Computed values

At the PET-MAD-S 1.6 (machine-learned potential) level, SiO2 (P1) (-2% biaxial strain in the (001) plane) shows an energy relative to the unstrained cell of 3.640 meV/atom and a mean in-plane stress, positive in tension of -1.591 GPa.
According to PET-OMat-S (machine-learned potential), cobalt chromite (F-43m) (-2.25% biaxial strain in the (111) plane, other dimensions held) has an energy relative to the unstrained cell of 14.10 meV/atom and a mean in-plane stress, positive in tension of -9.460 GPa.
At the DFT (PBEsol) level, aluminum tantalate (Pbcn) (-0.5% biaxial strain in the (010) plane) shows an energy relative to the unstrained cell of 0.807 meV/atom and a mean in-plane stress, positive in tension of -2.256 GPa.
At the Stillinger-Weber (force field) level, CdZnS2 (P3m1) (+3% biaxial strain in the (10-10) plane) shows an energy relative to the unstrained cell of 16.39 meV/atom and a mean in-plane stress, positive in tension of 3.717 GPa.
At the DFT (r2SCAN) level, BaCaHfZrO6 (I-4) (-1% biaxial strain in the (100) plane) shows an energy relative to the unstrained cell of 3.201 meV/atom and a mean in-plane stress, positive in tension of -3.604 GPa.
At the DFT (LDA) level, BaMg2Bi2 (P-3m1) (+1.2% uniaxial strain along [0001]) shows an energy relative to the unstrained cell of 0.779 meV/atom and a uniaxial stress, positive in tension of 0.640 GPa.
According to DFT (LDA), SnGe5Se2Te4 (Cm) (-2% uniaxial strain along [001]) has an energy relative to the unstrained cell of 4.349 meV/atom and a uniaxial stress, positive in tension of -2.914 GPa.
At the DFT (LDA) level, sodium hydride (Fm-3m) (+1.2% uniaxial strain along [001]) shows an energy relative to the unstrained cell of 0.296 meV/atom and a uniaxial stress, positive in tension of 0.605 GPa.
At the PET-OMAD-S (machine-learned potential) level, HfZrTi2O8 (Cm) (-1% uniaxial strain along [010]) shows an energy relative to the unstrained cell of 0.842 meV/atom and a uniaxial stress, positive in tension of -2.070 GPa.
At the rVV10 level, NbMoTe4 (P-6m2) (-4.5% uniaxial strain along [11-20], other dimensions held) (remark: doubtful) shows an energy relative to the unstrained cell of 19.39 meV/atom.
According to MACE-MPA-0 (machine-learned potential), B1 rubidium hydride (-2% biaxial strain in the (001) plane) has an energy relative to the unstrained cell of 2.859 meV/atom and a mean in-plane stress, positive in tension of -0.916 GPa.
According to PET-OMAD-S (machine-learned potential), a two-dimensional structure of ZrTiSe4 (+2% biaxial strain in its plane) has an energy relative to the unstrained cell of 6.021 meV/atom and a mean in-plane stress, positive in tension of 1.240 N/m.
At the DFT (PBE) level, HfGeSi2O8 (I-4m2) (+1.6% biaxial strain in the (001) plane, other dimensions held) shows an energy relative to the unstrained cell of 6.195 meV/atom and a mean in-plane stress, positive in tension of 5.607 GPa.
According to optB86b-vdW, HfNiSi (F-43m) (+0.75% uniaxial strain along [001]) has an energy relative to the unstrained cell of 0.596 meV/atom and a uniaxial stress, positive in tension of 1.663 GPa.
According to PET-MAD-S 1.6 (machine-learned potential), ferroelectric LiNbO3 (R3c) (+1.2% biaxial strain in the (11-20) plane) has an energy relative to the unstrained cell of 2.211 meV/atom and a mean in-plane stress, positive in tension of 2.692 GPa.
At the PET-OMAD-S (machine-learned potential) level, CdPbSSe (R3m) (+2% biaxial strain in the (10-10) plane, other dimensions held) shows an energy relative to the unstrained cell of 7.615 meV/atom and a mean in-plane stress, positive in tension of 2.459 GPa.
According to PET-OMat-S (machine-learned potential), InGa3N4 (P3m1) (-1% uniaxial strain along [0001]) has an energy relative to the unstrained cell of 1.115 meV/atom and a uniaxial stress, positive in tension of -2.813 GPa.
At the DFT (PBEsol) level, K2TaNbO6 (P4/mmm) (+1.2% shear strain between [100] and [001]) shows an energy relative to the unstrained cell of 0.568 meV/atom and a shear stress of 1.167 GPa.
According to GFN1-xTB (tight binding), WMo3S3Se5 (P3m1) (+3% shear strain between [0001] and [1-100]) (remark: doubtful: it relaxed to a cell whose proportions differ from the given one's by over 8%) has an energy relative to the unstrained cell of 0.427 meV/atom and a shear stress of 0.228 GPa.
According to MACE-MPA-0 (machine-learned potential), chromium niobate (Cmmm) (+0.75% uniaxial strain along [010]) has an energy relative to the unstrained cell of 0.600 meV/atom and a uniaxial stress, positive in tension of 2.236 GPa.
According to DFT (PBE), Hg2ZnS2Se (P3m1) (-2% uniaxial strain along [1-100]) has an energy relative to the unstrained cell of 1.379 meV/atom and a uniaxial stress, positive in tension of -0.884 GPa.
According to Stillinger-Weber (force field), greenockite (cadmium sulfide) (-2.4% biaxial strain in the (0001) plane, other dimensions held) has an energy relative to the unstrained cell of 14.22 meV/atom and a mean in-plane stress, positive in tension of -3.997 GPa.
According to DFT (PBE), a two-dimensional structure of carbon (-0.5% biaxial strain in its plane) (remark: doubtful: it includes the strain energy of another functional's geometry) has an energy relative to the unstrained cell of 4.720 meV/atom.
According to DFT (PBE), niobium arsenide (I41md) (-1.2% biaxial strain in the (001) plane) has an energy relative to the unstrained cell of 4.994 meV/atom and a mean in-plane stress, positive in tension of -3.737 GPa.
At the Stillinger-Weber (force field) level, HgZnSeTe (R3m) (-3% uniaxial strain along [0001], other dimensions held) shows an energy relative to the unstrained cell of 7.566 meV/atom and a uniaxial stress, positive in tension of -2.880 GPa.
According to bond-order (force field), wurtzite ZnTe (P63mc) (-3% uniaxial strain along [0001], other dimensions held) has an energy relative to the unstrained cell of 8.141 meV/atom and a uniaxial stress, positive in tension of -3.259 GPa.
According to PET-OMat-S (machine-learned potential), Cd2Mn3O8 (C2/m) (+3% biaxial strain in the (010) plane, other dimensions held) has an energy relative to the unstrained cell of 18.41 meV/atom and a mean in-plane stress, positive in tension of 7.712 GPa.
At the DFT (PBEsol) level, A-type lanthanum oxide (-3% biaxial strain in the (0001) plane) shows an energy relative to the unstrained cell of 23.36 meV/atom and a mean in-plane stress, positive in tension of -7.951 GPa.
At the DFT (r2SCAN) level, In4PO4I (C2/m) (+1% uniaxial strain along [100]) shows an energy relative to the unstrained cell of 0.344 meV/atom and a uniaxial stress, positive in tension of 0.606 GPa.
According to PET-OMat-S (machine-learned potential), SrNb2C2 (P2/m) (-3% biaxial strain in the (001) plane, other dimensions held) has an energy relative to the unstrained cell of 26.54 meV/atom and a mean in-plane stress, positive in tension of -8.614 GPa.
According to RPBE, 2H-germanium (+2% uniaxial strain along [11-20]) has an energy relative to the unstrained cell of 3.043 meV/atom and a uniaxial stress, positive in tension of 2.011 GPa.
According to DFT (PBE), Na2HCl (R-3m) (+1% biaxial strain in the (10-10) plane, other dimensions held) has an energy relative to the unstrained cell of 0.497 meV/atom and a mean in-plane stress, positive in tension of 0.502 GPa.